DFT results

WHf2O6 (space group No. 5) by PBEsol -> crystallographic density D_x 5.240 g/cm3, average nearest-neighbor distance 1.893 Å, length of lattice vector a 10.62 Å, length of lattice vector b 5.381 Å, cell length c 7.063 Å, conventional unit-cell parameter β 90.28 deg
Pb2SnSTe2 (space group No. 156), -0.8% biaxial strain in the (0001) plane by PBEsol -> energy relative to the unstrained structure 0.843 meV atom⁻¹, half-trace of the in-plane stress tensor (compression negative) -0.570 GPa